quadruple perovskite YCu3Fe4O12 (Im-3), (211) facet, top layer O, then CuFe (out of YCuFe2O2), O, O, O and Cu2Fe2O2, from the bulk band edges
functional: r²SCAN+U
VBM depth below vacuum: 6.64 eV

Ba3Al2As4 (Pnma), (011) surface, ending in Ba over As, from the bulk band edges
functional: r²SCAN+rVV10
VBM depth below vacuum: 2.95 eV

CdGeAsP (Cc), (110) surface, ending in half a plane of As over Cd, from the bulk band edges
functional: HSE06 hybrid DFT
VBM depth below vacuum: 4.69 eV

CuMg5O6 (C2/m), (021) surface, ending in half a plane of O over half a plane of Cu, half a plane of O and Mg, from the bulk band edges
functional: r2SCAN meta-GGA
VBM depth below vacuum: 4.95 eV

Ba2NdBiO6 (C2/m), (11-1) facet, top layer O, then NdBiO2, from the bulk band edges
functional: r2SCAN meta-GGA
remark: 4f levels left out
VBM depth below vacuum: 5.34 eV

CoSn(BO3)2 (R-3), (01-12) facet, top layer half a plane of O, then half a plane of B2O2, half a plane of O and CoSn, from the bulk band edges
functional: HSE06 hybrid DFT
VBM depth below vacuum: 8.31 eV

BaCu2Ge2O7 (Pnma), (100) facet, top layer O, then BaGe2, 2 O and 4 O, from the bulk band edges
functional: HSE06 hybrid DFT
VBM depth below vacuum: 6.30 eV

Ce3BeCrS7 (P6_3), (11-20) facet, top layer Ce, then CeS2, 2 S, Ce and 2 S, from the bulk band edges
functional: r2SCAN meta-GGA
VBM depth below vacuum: 3.08 eV

Ti2Pd2InBi (I-42d), (101) facet, top layer half a plane of Pd, then TiBi, Pd and TiIn, from the bulk band edges
functional: r2SCAN meta-GGA
VBM depth below vacuum: 4.24 eV

ordered Cd0.5Zn0.5SnAs2 (I-4), (101) facet, top layer half a plane of As, then Cd, from the bulk band edges
functional: r²SCAN+rVV10
VBM depth below vacuum: 4.67 eV

ZnPt3O6 (Cmmm), (021) facet, top layer 2 O, then O, from the bulk band edges
functional: HSE06 hybrid DFT
VBM depth below vacuum: 5.97 eV

Ba3Ta2O8 (R-3m), (01-15) facet, top layer O, then 2 O, from the bulk band edges
functional: r2SCAN meta-GGA
VBM depth below vacuum: 6.53 eV

melilite-type Na2LiBe2F7, (100) facet, top layer F, then Na, from the bulk band edges
functional: r2SCAN meta-GGA
VBM depth below vacuum: 9.70 eV

SrTi2O5 (Cmcm), (010) facet, top layer 2 O, then Sr, from the bulk band edges
functional: HSE06 hybrid DFT
VBM depth below vacuum: 6.79 eV

SrSiO3 (P-1), (100) facet, top layer O, then O and Sr, from the bulk band edges
functional: HSE06 hybrid DFT
VBM depth below vacuum: 7.92 eV

Sr6Rh5O15 (R32), (21-31) surface, ending in Sr over SrO, half a plane of O, O, Rh, O (out of SrO), O, RhO (out of RhO2) and SrO, from the bulk band edges
functional: r2SCAN meta-GGA
VBM depth below vacuum: 3.01 eV

C18H16CdN14O2 (P-1), (01-1) surface, ending in H2N over HN, from the bulk band edges
functional: r²SCAN+rVV10
VBM depth below vacuum: 6.37 eV

Sr(NO2)2·H2O (P2_1), (100) facet, top layer 2 O (out of O2H), then 2 N (out of N2O), O (out of N2O), N, H (out of O2H) and 2 O, from the bulk band edges
functional: HSE06 hybrid DFT
VBM depth below vacuum: 8.24 eV

C12H8Hg2I4N6 (P-1), (111) surface, ending in 2 H over H, C2N2 (out of C2N2I) and CN, from the bulk band edges
functional: HSE06 hybrid DFT
VBM depth below vacuum: 6.15 eV

C20H44Li2N4 (P-1), (10-1) surface, ending in H (out of C2H3) over H, H, CH, H, H, C2H2 (out of C2H3) and H, from the bulk band edges
functional: r²SCAN+rVV10
VBM depth below vacuum: 3.63 eV

cation-ordered rock-salt Li3NbO4, (310) facet, top layer LiO (out of Li3NbO4), then half a plane of Li4O4, Li2NbO3 (out of Li3NbO4) and Li2NbO3, from the bulk band edges
functional: r2SCAN meta-GGA
VBM depth below vacuum: 6.56 eV

Ba2MgH6 (P-3m1), (01-11) facet, top layer 2 H, then H, from the bulk band edges
functional: r2SCAN meta-GGA
VBM depth below vacuum: 5.04 eV

Mn3SiO4F2 (Pnma), (210) facet, top layer Mn, then F (out of OF), O (out of OF) and MnSiO2, from the bulk band edges
functional: r²SCAN+U
VBM depth below vacuum: 5.10 eV

Ba2CuSi2O7 (P-42_1m), (001) facet, top layer 2 Ba, then 2 O, from the bulk band edges
functional: r2SCAN meta-GGA
VBM depth below vacuum: 2.49 eV

K2CdSb(SH)S3 (P-1), (011) facet, top layer K, then SH and S, from the bulk band edges
functional: HSE06 hybrid DFT
VBM depth below vacuum: 4.83 eV

AgBiZrS4 (Imma), (011) facet, top layer half a plane of Bi, then Ag, from the bulk band edges
functional: HSE06 hybrid DFT
VBM depth below vacuum: 5.30 eV

LaCuMgSe3 (P2_1/m), (100) facet, top layer Se, then Mg, from the bulk band edges
functional: HSE06 hybrid DFT
VBM depth below vacuum: 5.91 eV

ordered Cd0.5Zn0.5Te0.25Se0.75 (C2), (11-1) facet, top layer Se, then CdZn, from the bulk band edges
functional: HSE06 hybrid DFT
VBM depth below vacuum: 6.11 eV

KOH·4H2O (P21/c), (010) surface, ending in H over H and O, from the bulk band edges
functional: r²SCAN+rVV10
VBM depth below vacuum: 6.04 eV

Sr3Al2As4 (C2/c), (110) facet, top layer Sr, then As, from the bulk band edges
functional: HSE06 hybrid DFT
VBM depth below vacuum: 3.40 eV

Nd3CuGeS7 (P6_3), (11-20) facet, top layer half a plane of Cu2Ge2S2, then 2 S, from the bulk band edges
functional: HSE06 hybrid DFT
remark: 4f levels left out
VBM depth below vacuum: 6.18 eV

TlCrO3 (Pnma), (121) surface, ending in O over 2 O, from the bulk band edges
functional: r²SCAN+U
VBM depth below vacuum: 5.93 eV